At the rev-vdW-DF2 level, the reaction cyclo[CH(Si)CHCHCHCH]* → (Cp)* + Si* on Ni/Si-terminated NiSi(010) (axes b < a < c) shows a d(Si–C) at the transition state for the bond being cleaved of 2.58 angstrom, an imaginary frequency of the transition state (magnitude, rigid slab) of 255 cm-1, a Bader charge on the adsorbate in the transition state (net) of -0.96 e and a zero-point vibrational energy correction to the forward reaction barrier of -0.05 eV.